With r2SCAN with HSE06 band edges, we obtain for H vacancy in K4B10O15(OH)4 (space group C2/c) (site 8f at 0.17 0.09 0.85, in the growth that favours it most) an E_form (EF at midgap) of 0.54 eV.

With r2SCAN meta-GGA, we obtain for the 193Ir Mössbauer spectrum of MnIr2Ga8 (space group C2/m) a nuclear quadrupole splitting of Ir of 2.13 mm/s, an electric field gradient Vzz at Ir of 12.9 ×10²¹ V/m² and an electric field gradient asymmetry η at the iridium nucleus of 0.66.

With r2SCAN with HSE06 band edges, we obtain for O_F in Cs2LiAl3F12 (space group R-3m, #166) (18h site at (0.13, 0.87, 0.18), under the most favorable growth conditions for the defect) an E_form (EF at midgap) of 1.07 eV.

Calculations on Pd9Pt2Bi (space group P4/mmm, #123) with r2SCAN meta-GGA yield an electric field gradient Vzz at Pt of -2.42 ×10²¹ V/m² and an electric field gradient asymmetry η at the platinum nucleus of 0.00.

Calculations on FeCu (space group Cmme, #67) with r2SCAN with spin–orbit coupling yield a magnetocrystalline anisotropy energy per unit volume of 0.16 MJ/m³ and an E_MCA of 0.024 meV per magnetic atom.

Calculations on Cu4Mo5O17 (space group P-1) with r2SCAN meta-GGA yield a polaron mass for electrons of 5.9 m0.

Calculations on interstitial F at the NiSi(010)/Si(001) interface (areal density 1.69 × 10¹⁴ cm⁻²) with HSE06 hybrid DFT (remark: another sort of site lies lower; a lone dopant may differ; an idealized interface; the same calculation in r2SCAN failed its lab check) yield an interstitial site energy in the bulk-like region of Si, referenced to the main interfacial site of 1.31 eV, an interfacial interstitial energy relative to the main interface site of 0.00 eV, a site energy w.r.t. the main interface site (substituting for Si, 1st NiSi atomic layer) of -0.72 eV and an energy of an interstitial in bulk NiSi relative to the main interface site of 2.93 eV.

Calculations on Sr5MgZn2 (space group I4/mcm, #140) with r2SCAN meta-GGA yield a total magnetic moment per atom of 0.0 Bohr magnetons per atom.